DFT results

1. C2 Ga2 Mn1 V3 (P3m1), Pb_Ga center (next to 6 Ga and 6 V), x_Pb = 25%: LDA (remark: doubtful: the run may have ended in a false, metastable or unconverged electronic or spin state) density of states within about 0.4 eV of the Fermi energy 0.883 states/eV per atom, net magnetic moment of the simulation cell (spin only) 0.000 μB, maximum site-projected spin moment 0.000 μB
2. Hf1 Sb2 (I4/mcm), Ta_Hf center, 1 out of 8: GAM density of states within about 0.4 eV of the Fermi energy 0.442 states/eV per atom
3. α-Ta₂C, Si_C center, 1 out of 9: GGA-PBEsol density of states within about 0.4 eV of the Fermi energy 0.354 states/eV per atom
4. Zr8C5N3 (R-3m), P substituting for C (site 1 of 3), 10% P: GGA-PBEsol density of states within about 0.4 eV of the Fermi energy 0.251 states/eV per atom
5. Nb1 Pt1 Ru2 (P4/mmm), Mo_Nb center, 1 out of 8: r2SCAN+rVV10 density of states within about 0.4 eV of the Fermi energy 0.691 states/eV per atom
6. Ni4 Pd1 Ti1 (F4̄3m), Au_Pd center, 1 out of 4: LDA density of states within about 0.4 eV of the Fermi energy 1.061 states/eV per atom
7. Al1 Pt6 Ta1 (P4/mmm), Al_Pt× center (next to 8 Pt and 4 Ta), 32-atom supercell: rVV10 density of states within about 0.4 eV of the Fermi energy 0.509 states/eV per atom
8. Al5 Pd1 (I4/mcm), Ga_Al center (9-fold site), 1 out of 40: r2SCAN+SOC density of states within about 0.4 eV of the Fermi energy 0.248 states/eV per atom